First-principles data

a Pca2_1 HfO2 (001) slab in vacuum (6 cation layers) (polar axis c, 1×2 cell, with 2 × (OH⁻ added on the positive face and H⁺ added on the negative face), doped with 1 Be for Hf and 1 O vacancy per 52 Å² cell, dopants in the outermost cation layer at the polarization's negative face) was studied in r²SCAN on r²SCAN+rVV10 geometries (remark: not checked against measurements; includes a lasting rearrangement of the host), where its solution energy (taking up wurtzite BeO and giving off monoclinic HfO2) equals -0.045 eV per Be.